DFT results

1. YPd<sub>3</sub>B in No. 221: r²SCAN+rVV10 density 8.90 g/cm³, energy above competing phases 156 meV/atom, cohesive energy 5.42 eV/atom, states at Fermi level 0.47 per eV per atom
2. RbAcRh4As4 in P4/mmm, (001) surface: r²SCAN+rVV10 surface energy 0.50 J/m²
3. InSnF7 in P21: HSE06 calculated band gap 5.61 eV
4. H<sub>2</sub>N–Si–NH–Si(O)(O)–CH<sub>3</sub> dimer configuration (strain = +2%): Quantum ESPRESSO (PBE, equivalent core) O 1s shift -0.25 eV, Si 2p shift of the right atom 3.21 eV
5. Ca<sub>2</sub>BiF in No. 14: r²SCAN+rVV10 density 4.88 g/cm³, energy above competing phases 101 meV/atom, cohesive energy 4.15 eV/atom
6. H–Si(O)–Si–Cl dimers at +1.5% strain: Quantum ESPRESSO (PBE, equivalent core) Si 2p shift of the left atom 0.48 eV, Si 2p shift of the right atom 0.56 eV
7. ThOS (thorium oxide sulfide) in No. 129: r²SCAN density 8.68 g/cm³, energy above competing phases -110 meV/atom, cohesive energy 7.27 eV/atom [experiment: density = 8.78 g/cm³ (tetragonal)]
8. Al2Mo3O12 in R-3: r²SCAN formation energy -2.46 eV per atom